formula	system	theory	remark	result
the gas-phase protolysis NbH3Cp2 + HI → NbH2Cp2I + H2	-	ωB97M-V//ωB97X-D3(BJ)	this method missed its lab check on activation energies	activation enthalpy at 298 K (from separated reactants, singlet path) 41.7 kJ/mol
amorphous SiO$_2$ surface with OSiMe3 and OH coverages of 2.1 and 2.1 nm⁻², respectively	etch step (*O)3Si(OSi(CH3)3) + H2O(g) → (*O)3Si(OH) + Si(CH3)3(OH)(g) (H2O replacing OSi(CH3)3), Si site, reactant r(Si-O) = 1.59, 1.61, 1.65, 1.65 Å, rupture of the 1.59 Å bond, A$_{cell}$ = 1.45 nm²	transition-state theory on r2SCAN+rVV10	this method missed its lab check on barriers; one patch of a glass that a learned potential made; one site of one small amorphous model	log10 of the rate of crossing the barrier in s⁻¹ (from the gas at 1 Torr, per free site, 25 °C) -11.7; log10 of the rate of crossing the barrier in s⁻¹ (from the gas at 1 Torr, per free site, 250 °C) -5.9; log10 of the rate of crossing the barrier in s⁻¹ (from the gas at 1 Torr, per free site, 600 °C) -2.7; log10 of the rate constant of crossing the barrier in s⁻¹ (from the adsorbed state, 25 °C) -7.9; log10 of the rate constant of crossing the barrier in s⁻¹ (from the adsorbed state, 250 °C) 0.4; log10 of the rate constant of crossing the barrier in s⁻¹ (from the adsorbed state, 600 °C) 4.8